DFT results

Formula & Space group & Case & Method & Calculated E_gap [eV] \\
\hline
rhombohedral Mg7 S5 Se2 & R-3m & - & r2SCAN & 2.6 \\
tetragonal Hf1 Nb2 Ni4 Si8 Ta1 & I4mm & AFM, alternating (101) planes & HSEsol & 0.0 \\
C8H18N2O4 & C2/m & at 1 GPa & mTASK & 6.7 \\
hexagonal Se8 Ta1 W3 & P-6m2 & +2% strain applied along the [11-20] axis & r2SCAN & 0.0 \\
trigonal Br1 Cu1 I1 Tl1 & P3m1 & - & TM & 0.6 \\
tetragonal Ca3 In2 O6 & I4/mmm & at 12 GPa & r2SCAN & 1.7 \\
C6H8N2 & P21/c & at 4.5 GPa & evGW0@r2SCAN & 5.0 \\
tetragonal Al1 Co2 Rh2 Ti2 Zn1 & P-4m2 & 33% unlike-species pairs, P-4m2 ordering & r2SCAN & 0.0 \\
orthorhombic Al1 As6 Ga3 In2 & C222 & -1.5% biaxial strain parallel to (001) & vdW-DF-cx & 0.4 \\
MgZn5S4Se2 & P3m1 & at 3 GPa & evGW0@PBEsol & 3.1 \\
monoclinic C₆H₆INO & P2₁ & at 1 GPa & rVV10 & 2.9 \\
AuNiF6 & P3 & - & PBEsol & 0.0 \\